Computed values

PBEsol on HSE06 geometries predicts that a complex of a scandium atom occupying a hafnium lattice site and a tantalum atom occupying a hafnium lattice site in ferroelectric orthorhombic hafnia (charge -1, spin 1/2, about C1 symmetry, nucleus: Hf with 7 O at 2.01 to 2.25 Å, 3.9 Å from the atom with the most spin) (remark: hardly checked against measurements for such a metal; the electron may be partly the host's own; the isotropic part lacks core polarization) has a ¹⁷⁷Hf Fermi contact hyperfine interaction of 9.43 MHz and a dipolar ¹⁷⁷Hf hyperfine coupling constant T (A∥ = a_iso + 2T) of 0.62 MHz.